First-principles data

According to r²SCAN, O vacancy decorated with 2 H atoms near the (001) interface of monoclinic HfO2 on amorphous SiO2 (at a depth of 0.7 Å in monoclinic HfO2 from interface 1) (remark: one site in one model; shallow levels aren't counted; the passivant doesn't stay bonded at the defect; a nearby site is lower; a lower state of another sort isn't counted; its depth differs with its charge) has a favoured charge state with the Fermi level at the valence band edge of monoclinic HfO2 of 4 e and a stable charge with the Fermi level at the CBM of monoclinic HfO2 of 0.00 e.